[HSE03] Al₈NbPt₆ (#162), large pair separation: DOS near E_F (about ±0.4 eV) = 0.248 states/eV per atom
[HSE] Ge₂PdRhSr (#129), neutral vacancy on the rhodium sublattice, supercell of 30 atoms: DOS near E_F (about ±0.4 eV) = 0.380 states/eV per atom
[GGA-PBEsol] HfO₁₂W₄ (#139): DOS near E_F (about ±0.4 eV) = 0.282 states/eV per atom
[r²SCAN] As₂Ga₂In₅Sb₅ (#160), neutral vacancy on the indium sublattice (site 4 of 5), supercell of 42 atoms: DOS near E_F (about ±0.4 eV) = 0.203 states/eV per atom
[MN15-L] C16 Al₂Cu, nickel dopant on an aluminum site, doped with 25% nickel: DOS near E_F (about ±0.4 eV) = 0.394 states/eV per atom
[GGA-PBEsol] Ba2SrEuPd4Zn4 (C2/m): DOS near E_F (about ±0.4 eV) = 0.938 states/eV per atom, spin polarisation near the Fermi level = 55.34 %, largest on-site spin moment = 6.512 Bohr magnetons
[GGA-PBEsol] GaGeMg₂ (#11): DOS near E_F (about ±0.4 eV) = 0.269 states/eV per atom
[SG4] LaMg₂Si₂ (#139), arsenic dopant on a silicon site, doped with 4.17% arsenic: DOS near E_F (about ±0.4 eV) = 0.425 states/eV per atom